Simulation summary

α-quartz SiO$_2$(0001) with 9.7 OH per nm², all in geminal Si(OH)2 pairs, etch step (*O)2Si(OH)2 + HF(g) + HF(g) → (*O)2SiF(OH) + HF(g) + H2O(g) (HF replacing OH, with a second HF as the proton's relay), 1.44 nm² cell by r²SCAN+rVV10 (remark: not checked against measurements) → E$_{coads}$ of both molecules before reaction (negative if bound) -1.04 eV, ΔE (separated reactants → separated products) -0.12 eV, E(adsorbed products) − E(separated reactants) -1.34 eV, total desorption energy of both gaseous products 1.22 eV